First-principles data

1. dication [Ti(C6H5O2)(OH)(H2O)4]²⁺ in water, octahedral, singlet, ligand bound by 1 phenolic O, protonated at phenolic O; ligand, in any protonation state: catecholate: B3LYP-D4/C-PCM with 12 explicit outer waters mean bond length from Ti to the ligand's phenolic O 1.798 Å, average Ti–OH bond length 1.767 angstrom, d_avg(Ti–OH₂) 2.114 angstrom, number of H-bonds donated to outer-shell waters 8, total number of HBs accepted from the outer solvating waters 2
2. neutral complex [Ti(C6H4O2)2(H2O)2] in water, octahedral, singlet, ligand bound by 4 phenolic O; ligand, in any protonation state: catecholate: B3LYP-D4/C-PCM with 12 explicit outer waters mean bond length from Ti to the ligand's phenolic O 1.941 Å, d_avg(Ti–OH₂) 2.059 angstrom, number of H-bonds donated to outer-shell waters 4, total number of HBs accepted from the outer solvating waters 4